Computed values

Crystal & Space group & Method & Energy relative to the Pm-3m structure [meV/atom] \\
\hline
KTaO3 & R-3 & PET-OMAD-S (machine-learned potential) & 48.71 \\